First-principles data

formula; system; method; remark; result
otherwise H-covered Si(001) with a (2×1) reconstruction; reaction SiH3CH3(g) → SiH3* + CH3* (dissociative adsorption) at the two atoms of one dimer (bare Si and bare Si), 2.36 nm² supercell; transition-state theory on rev-vdW-DF2//r²SCAN+rVV10; r2SCAN+rVV10 missed its lab check on barriers; "log10 of the reaction rate per free site in s⁻¹ from the gas at 1 Torr and 400 °C -4.4; log10 of the reaction rate per free site in s⁻¹ from the gas at 1 Torr and 600 °C -2.9; log10 of the reaction rate per free site in s⁻¹ from the gas at 1 Torr and 800 °C -1.8; log10 of the reaction rate per free site in s⁻¹ from the gas at 1 Torr and 1000 °C -1.1; log10 k (s⁻¹) for barrier crossing from the adsorbed state, 400 °C 3.3; log10 k (s⁻¹) for barrier crossing from the adsorbed state, 600 °C 5.4"
NF3 adsorbed on the clean Ti(0001) surface; adsorbed as the whole molecule, 0.84 per square nanometre; r²SCAN+rVV10; "the slab's magnetism is unchecked; the slab's magnetism is probably much exaggerated; at best metastable, as a reacted form is lower in r2SCAN+rVV10; some Bader basins are ill defined"; Bader charge on the adsorbate (net, positive for electron loss) -0.17 e